Calculated properties

At the DD-PBE0 on HSE06 geometries level, a Ca(Ga)-Fe(Ga) pair in wurtzite GaN (charge 0, spin 2, about Cs symmetry, nucleus: Fe with 4 N at 1.82 to 1.95 Å, part of the defect and with the most spin) shows a Voronoi spin population of the atom of 3.533 electrons.

According to r2SCAN, a Zn atom (neighbours O at 1.92, 1.98 and 2.00 Å; H at 1.60 Å; nearest metal Zn at 2.69 Å; 1.6 Å from the defect) at an O vacancy holding one H (charge -1; as H on metal; the missing O was bonded to 1 In and 3 Zn; nearest metals Zn at 1.9 Å, Zn at 2.1 Å, In at 2.3 Å, Zn at 2.4 Å and Zn at 2.8 Å) in a-InZnO (In:Zn = 1:2) (remark: not checked against measurements; a learned potential made the glass; it may ionize in a larger cell; metals trap two of the electrons, and in HSE06 such forms are almost never as stable as charge +1; without the cell's charged background, about 0.2 eV higher per unit of positive charge; with the core hole its sign may differ) has a Zn 1s binding energy shift in the initial-state approximation, relative to the Zn mean in the pristine film of 0.57 eV and an initial-state chemical shift of the Zn 1s XPS binding energy from the same atom's defect-free value of 0.24 eV.

According to RPBE, Al diffusion along the Σ7 (21-30)[0001] symmetric tilt grain boundary in hcp Ru (remark: the same calculation in r2SCAN missed its lab check) has a relative energy of substitutional Al, referenced to the most stable Al state there of 0.00 eV, an energy of substitutional Al paired with an Ru-site vacancy, relative to the lowest-energy Al state there of 0.81 eV and an energy penalty for Al as an interstitial or interstitialcy relative to its most stable state there of 1.35 eV.

At the r2SCAN level, an O atom (bonded to 1 In, 1 Ga and 2 Zn; 3.01 Å from the defect) at an O vacancy holding one H (charge -1; as H on metal; the missing O was bonded to 1 In and 3 Zn; nearest metals In at 1.6 Å, Zn at 2.0 Å, Zn at 2.0 Å, Zn at 2.2 Å and Zn at 3.1 Å) in a-In–Ga–Zn–O with cation ratio In:Ga:Zn = 2:1:3 (remark: not checked against measurements; a learned potential made the glass; it may ionize in a larger cell; metals trap two of the electrons, and in HSE06 such forms are almost never as stable as charge +1; without the cell's charged background, about 0.2 eV higher per unit of positive charge; with the core hole its sign may differ) shows an O 1s binding energy shift in the initial-state approximation, relative to the O mean in the pristine film of 0.47 eV and an initial-state chemical shift of the O 1s XPS binding energy from the same atom's defect-free value of 0.02 eV.

According to r²SCAN ΔSCF on r²SCAN+rVV10 geometries, an O atom (bonded to C; one of 3 alike) of intact adsorbed dicobalt hexacarbonyl tert-butylacetylene on bare m-ZrO₂(1̄11) surface (coverage 0.75 per nm²) (remark: its lab check passed, but had no case like this; at best metastable, as a reacted form is lower; less sure, as electrons probably drifted into a level that the hole pulls down) has an O 1s binding energy (referenced to the vacuum level of the adsorbate-free surface, calibrated to one measured line) of 538.12 eV, an oxygen 1s core-electron binding energy shift (ΔCEBE) from the same level in the substrate of 2.97 eV and a final-state (screening) contribution to the O 1s binding energy shift from the substrate line of 0.80 eV.

According to LAK on r²SCAN geometries, GaAs (F-43m) at a substitutional Ca doping level of 6.9×10²⁰ cm⁻³ (Ga-site dopant fraction x = 3.12%) (periodic array of neutral dopants, at the undoped r2SCAN lattice, no spin-orbit coupling) (remark: not checked against measurements; the mass is rough, as the band is strongly mixed) has a band velocity renormalization v/v_undoped at the Fermi surface (corrected for Brillouin-zone folding) of 0.72.

According to r²SCAN-D4//ωB97X-D3(BJ), the protonolysis reaction SiF₃OH(g) + H₂O(g) → SiF₂(OH)₂(g) + HF(g) has a ΔH of reaction at 298 K of 35.7 kJ/mol.

At the HSE06 level, Arᵢ in InAlP₂ in P4̄m2 (with the pure elements as reservoirs) (remark: a lower state may be missing; not checked against measurements) shows a defect formation energy E^f for a mid-gap Fermi level of 4.77 eV, an equilibrium charge state for a mid-gap Fermi level of 0.00 e, a formation energy (charge +2, Fermi level at VBM) of 3.68 eV and a formation energy (charge 0, Fermi level at VBM) of 4.77 eV.

According to PBEsol ΔSCF on r²SCAN+rVV10 geometries, a surface O atom (bonded to 2 H and Hf; donating an H bond to O; 0.1 Å above the adsorbate-free surface's top heavy atom) beside intact adsorbed SnCl4 on HfO₂(1̄11) (monoclinic, hydroxylated, 2.3 terminal OH nm⁻² + 2.3 bridging OH nm⁻²) (coverage 0.76 per nm²) (remark: its lab check passed, but had no case like this; a bond of the surface opens) has an O 1s binding energy (referenced to the vacuum level of the adsorbate-free surface, calibrated to one measured line) of 538.68 eV and an oxygen 1s core-electron binding energy shift (ΔCEBE) from the same level in the substrate of 3.33 eV.

According to r2SCAN, oxygen vacancies in argutite (GeO₂) (neutral) (remark: a lower structure may have been missed; this charge state may not be the stable one) has a vacancy–Ge distance (2 nearest Ge atoms) of 1.78 Å and a d(vacancy–Ge) for the 3rd closest Ge of 2.04 Å.

At the r²SCAN+rVV10 level, the reaction N-H* + Sn(iPr)(NMe2)3 → N-Sn(iPr)(NMe2)2* + HNMe2 (first ligand exchange) on β-Si₃N₄(0001) surface with 6.0 NH₂/nm² and 6.0 NH/nm² (1.50 nm² cell) shows a saddle-point distance R(H···N) of the bond formed in the reaction of 1.24 Å, a saddle-point distance R(Sn···N) of the bond formed in the reaction of 2.44 Å, a saddle-point distance R(N···H) of the bond broken in the reaction of 1.38 Å, a saddle-point distance R(Sn···N) of the bond broken in the reaction of 2.19 Å and a lower bound on the imaginary frequency of the transition state of 1073 1/cm.

At the DD-r²SCAN level, a Li(Mg)-N(O) pair in MgO in Fm3̄m (in its lowest form at each charge) (remark: not checked against measurements) shows a (0/-) thermodynamic transition level above the valence band edge of 2.81 eV, a pressure coefficient of ε(0/-1) − EV of 3 meV/GPa and a pressure coefficient of EC − ε(0/-1) of 61 meV/GPa.

According to PBEsol, diffusion of the interstitial O along the coincidence interface of C54 TiSi2(001) with Ru(0001) (matched at 1:3 surface cells, rotated by 29.9°, Ru strained by 2% and 1.4%, with a the shortest axis and c the longest) (remark: the same calculation in r2SCAN missed its lab check; an idealized interface) has an E_segr vs the same defect in bulk TiSi₂ (<0 = bound) of -0.58 eV.

According to optB86b-vdW on r²SCAN geometries, Au migration by the vacancy mechanism in Re in P63/mmc (on Re's site, paired with a vacancy of Re) (remark: the same calculation in r2SCAN missed its lab check on differences between solutes) has an Ea for diffusion, equilibrium cv of 4.92 eV and an activation energy of diffusion at a fixed vacancy concentration of 1.59 eV.

At the r²SCAN+rVV10 on r²SCAN geometries level, interstitially incorporated Li in amorphous TiSi₂O₆ (Fermi level at mid-gap) (remark: not checked against measurements; a learned potential made the glass) shows a thermodynamically stable charge state of 1 e.

According to HSE06, Ni on La's site in hexagonal La2O3 in P-3m1 (charge -1, spin 1, about C3v symmetry, nucleus: La with 7 O at 2.37 to 2.86 Å, 3.94 Å from the atom with the most spin, mean of 6 alike) has a Voronoi spin population of the atom of 0.001 electrons.

At the HSE06 level, an O vacancy with 2 added H atoms near the amorphous Al₂O₃/bixbyite In₂O₃(001) interface (0.1 Å into the amorphous Al2O3 from interface 1) (remark: one site in one model; includes a wider rearrangement of the stack; the passivant doesn't stay bonded at the defect; the defect moves or rebonds away from this site; an unsure charge correction; not checked against measurements) shows a binding energy (positive if bound) relative to 2 free H atoms (Fermi level at the CBM of bixbyite In2O3) of 5.95 eV.

According to LAK ΔSCF on r²SCAN geometries, a metal with a share of the trapped electrons at an O vacancy holding one H (charge -1; with two electrons trapped on metals) in a-In–Ga–Zn–O with cation ratio In:Ga:Zn = 3:2:1 (remark: not checked against measurements; a learned potential made the glass; without the cell's charged background, about 0.2 eV higher per unit of positive charge; most sites may ionize in a larger cell; some sites include a lasting rearrangement of the glass; most sites are probably less stable than at charge +1) has a Ga 2p ⟨ΔEb⟩ over 18 Ga sites (zero at the mean Ga binding energy of the film without defects) of -0.47 eV, a ΔEB(Ga 2p) relative to the Ga average in the defect-free film (minimum of 18 Ga sites) of -0.93 eV, a ΔBE(Ga 2p) relative to the Ga mean in the defect-free film (max of 18 Ga sites) of 0.07 eV, a mean Ga 2p core-level binding-energy shift over the 13 sites bonded to 3 O (relative to the Ga mean in the defect-free film) of -0.55 eV, a mean Ga 2p core-level binding-energy shift over the 3 sites bonded to 4 O (relative to the Ga mean in the defect-free film) of -0.15 eV and an In 3d ⟨ΔEb⟩ over 39 In sites (zero at the mean In binding energy of the film without defects) of -0.45 eV.

At the PBE0-D3(BJ)/SMD//B3LYP-D4 with no outer waters level, the displacement of 4 H₂O from aqueous [Ge(H₂O)₄]²⁺ by C₆H₅O₇³⁻ to form [Ge(C₆H₅O₇)]⁻ (ligand, in any protonation state: citrate) (remark: the same calculation in ωB97M-V/SMD missed its lab check; the method's mean absolute error on like measurements is 10.0 log units) shows a log10 of the stability constant at 25 °C of 44.6.

According to G0W0@ωB97X-D3(BJ)//ωB97X-D3(BJ), gaseous Ir(MeCp)(C2H4)2 (name: bis(ethylene)(methylcyclopentadienyl)iridium) (remark: not checked against measurements) has a binding energy of occupied level 1 counted down from the HOMO, degenerate levels counted once of 7.4 eV, a binding energy of occupied level 2 counted down from the HOMO, degenerate levels counted once of 7.7 eV, a binding energy of occupied level 3 counted down from the HOMO, degenerate levels counted once of 8.0 eV, a binding energy of occupied level 4 counted down from the HOMO, degenerate levels counted once of 8.9 eV, a binding energy of occupied level 5 counted down from the HOMO, degenerate levels counted once of 9.0 eV and a binding energy of occupied level 6 counted down from the HOMO, degenerate levels counted once of 10.3 eV.

According to optB88-vdW//rev-vdW-DF2, the reaction Rh(CH2CHCH2)* → Rh* + CH2CHCH2* on Si-terminated MnP-type RhSi(011) (axes b < a < c) precovered with 15.2 Si per nm² (1.58 nm² cell) (remark: the same calculation in rev-vdW-DF2 missed its lab check on clean surfaces' barriers; the saddle has no imaginary mode on a rigid slab; the surface itself rearranges) has an ETS − EIS, with the adsorbed reactant as initial state of 0.41 eV and a reverse barrier height, Eb,rev, from products at infinite separation on the surface of 0.49 eV.

According to LAK on r²SCAN geometries, an O atom (bonded to 3 In; 2.83 Å from the defect) at an O vacancy with one H 2.7 Å away (charge -1; as H on metal; the missing O was bonded to 2 In and 1 Ga; the metals nearest to the vacant site are In at 1.5 Å, Ga at 1.7 Å, In at 2.9 Å, Zn at 3.2 Å and In at 3.3 Å) in amorphous In-Ga-Zn oxide (In:Ga:Zn = 3:1:1) (remark: such values missed their lab check; a learned potential made the glass; metals trap two of the electrons, and in HSE06 such forms are almost never as stable as charge +1; includes a lasting rearrangement of the glass) has a C_Q(¹⁷O) of 3.26 MHz.

According to r²SCAN on r²SCAN+rVV10 geometries, S-substituted 2H-MoTe₂ (P63/mmc, 1% of Te replaced, N_S = 2.6×10²⁰ cm⁻³) (bulk layered crystal, periodic array of neutral dopants, at the undoped r2SCAN+rVV10 lattice, no spin-orbit coupling) (remark: not checked against measurements) has a calculated undoped host band gap of 0.879 eV and a calculated lowest unoccupied minus highest occupied band energy in the doped supercell over the k-point set of 0.866 eV.

According to rev-vdW-DF2, a bilayer of GaSe-type In2SeTe (Te-In-In-Se from the bottom) on GaSe-type In2SeTe (Se-In-In-Te from the bottom) in AbbA CbbC stacking (sites lettered from the bottom, anions in capitals) (remark: not checked against measurements) has a VBM relative to the vacuum level above of -5.660 eV and an E_CBM w.r.t. the vacuum above the top surface of -4.932 eV.

At the PBEsol + Landauer transport level, Ni at the Σ9 (114)[1-10] symmetric tilt grain boundary in fcc Cu (substituting for Cu, 0.92 solute atoms per nm²) (remark: the same calculation in r2SCAN missed its lab check on pure metals' clean boundaries; a lower structure may exist; the solute hardly binds there; the solute's site lies off the boundary plane; may not be converged) shows a solute-induced increase in specific grain boundary resistance of 0.009 fΩ m², an areal resistance of 0.127 fΩ m², a mean electron reflection probability of 12.6 % and an area-normalized Landauer conductance of 0.9924 ×10¹⁵ S/m².

According to LAK on r²SCAN geometries, an O atom (bonded to 4 In; 3.96 Å from the defect) at interstitial H (charge +1; as a hydroxyl; nearest metals Ga at 2.5 Å, In at 2.6 Å, In at 2.9 Å, In at 3.0 Å and In at 3.1 Å) in amorphous In-Ga oxide (In:Ga = 3:1) (remark: such values missed their lab check; a learned potential made the glass) has a C_Q(¹⁷O) of 2.33 MHz.

At the r2SCAN level, a Cᵢ-Cᵢ pair in diamond (C) (charge -1, C1 symmetry, local vibrational mode: the 6th highest of 9 found about its light atoms) shows a change in harmonic wavenumber when both of the defect's carbon-12 atoms are replaced by carbon-13 of -2.5 1/cm.

At the LDA on r²SCAN+rVV10 geometries level, a free-standing ZrO₂ slab (parent phase: monoclinic P21/c, orientation: (001), cation layers: 6) (2×1 cell, bare, doped with 2 In for Zr and 1 O vacancy per 54 Å² cell, dopants in the outermost cation layer) (remark: not checked against measurements) shows an In solution energy with bixbyite In₂O₃ as the In source and monoclinic ZrO₂ as the sink of 0.069 eV per In and a dopant-induced shift in the vacuum-level step ΔE_vac (dopant side minus far side) of -0.48 eV.

According to ωB97X-D3(BJ), the protonolysis reaction MoCl₄F(g) + HF(g) → MoCl₃F₂(g) + HCl(g) has a S(products) − S(reactants) at 298 K and 1 bar of 2.3 J/(mol K) and a ΔZPE of reaction of -3.9 kJ/mol.

At the r2SCAN level, an In atom (bonded to 5 O; 3.18 Å from the defect) at an O vacancy holding one H (charge -1; as H on metal; the missing O was bonded to 3 In and 1 Zn; nearest metals Zn at 1.7 Å, In at 1.9 Å, In at 2.7 Å, Zn at 3.1 Å and In at 3.2 Å) in a-In–Ga–Zn–O with cation ratio In:Ga:Zn = 5:1:6 (remark: not checked against measurements; a learned potential made the glass; metals trap two of the electrons, and in HSE06 such forms are almost never as stable as charge +1; without the cell's charged background, about 0.2 eV higher per unit of positive charge; with the core hole its sign may differ) shows an In 1s binding energy shift in the initial-state approximation, relative to the In mean in the pristine film of -0.18 eV and an initial-state chemical shift of the In 1s XPS binding energy from the same atom's defect-free value of -0.24 eV.

At the HSE06 level, a Be(B)-Be(B) pair in BN in F4̄3m (charge -1, spin 1/2, about C2v symmetry, nucleus: N with 4 B at 1.55 to 1.57 Å, 2.47 Å from the atom with the most spin, mean of 4 alike) shows an isotropic hyperfine parameter A_iso of ¹⁴N of 2.11 MHz, a dipolar hyperfine coupling T of ¹⁴N (A∥ = A_iso + 2T) of 1.95 MHz, a CQ(¹⁴N) of 0.26 MHz, an asymmetry parameter of the electric-field-gradient (EFG) tensor of 0.77, a Voronoi spin population of the atom of 0.029 electrons and a Ns↑ − Ns↓ in the atom's PAW sphere of 0.001 electrons.

According to r2SCAN, a Ga atom (with a share of the trapped electrons; neighbours O at 1.90, 1.94 and 2.16 Å; nearest metal Ga at 2.62 Å; 3.17 Å from the defect) at interstitial H (charge -1; as a hydroxyl; nearest metals Ga at 2.5 Å, In at 2.6 Å, Ga at 2.8 Å, In at 2.9 Å and Ga at 2.9 Å) in a-InGaO (In:Ga = 1:2) (remark: such values missed their lab check; a learned potential made the glass; metals trap two of the electrons, and in HSE06 such forms are almost never as stable as charge +1; includes a lasting rearrangement of the glass) has a ⁷¹Ga quadrupolar coupling constant C_Q of -36.1 MHz and an EFG tensor asymmetry of 0.76.